Simulation summary

scandium nitride (ScN) (space group No. 225), on the lattice of TiN / PBEsol+SOC / D(E) averaged from about 0.2 eV below to about 0.2 eV above EF 0.047 states/eV per atom
AgZn (space group No. 166) / PBE / calculated density 8.768 g/cm³ / avg. NN distance rNN 2.810 Å / lattice parameter a 2.896 Å / c lattice constant 13.55 Å / shortest Ag–X distance (X any atom) 2.810 Å
Mg4SnGeSi2O12 (space group No. 1), +1% biaxial strain in the (100) plane / PBEsol (remark: doubtful) / hole effective mass (harmonic mean over directions) 4.059 m_e
TiWAl2Ni2 (space group No. 44) / PBE / calculated bandgap energy 0.00 eV